Calculated properties

When 189Os Mössbauer spectroscopy of MgOs3B4 [Cmcm] is calculated with r²SCAN, the mean IS (rel. to Ir-189 source) is 0.09 mm/s.